ordered Mg0.25Cd0.25Zn0.5O in Amm2, No. 38, ε_biax = +2.4% in the (001) plane / PBE / lowest zone-center optical phonon frequency (negative if imaginary): 58.88 1/cm
HYO2 in Pmn21 / MACE-MPA-0 (machine-learned potential) / lowest zone-center optical phonon frequency (negative if imaginary): 112.0 1/cm